Computed values

When Zn2GeTe4 (I-42m) (+1.5% uniaxial strain parallel to [100]) is calculated with r2SCAN+D3(BJ)-ATM, the theoretical minimum direct band gap is 1.374 eV.
When ZnCdSSe (Cm) is calculated with r2SCAN meta-GGA, the shortest Se nearest-neighbour distance is 2.460 Å and the largest Se–ligand distance in the first coordination shell is 2.659 Å.